Simulation summary

* h-BN, vacancy on the N sublattice, at the measured lattice, charge 0, spin 1/2, about Cs symmetry, nucleus: B with 2 N at 1.46 to 1.48 Å, 2.42 Å from the atom with the most spin, mean of 2 alike: HSE06 (remark: in a test radical the isotropic part was over 25% off the all-electron value) A(¹¹B) principal value (smallest in magnitude) 33.8 MHz, middle ¹¹B hyperfine tensor eigenvalue (ordered by magnitude) 37.6 MHz, ¹¹B hyperfine tensor eigenvalue of largest magnitude 70.4 MHz, core spin-polarisation contribution to the ¹¹B Fermi contact term -11.3 MHz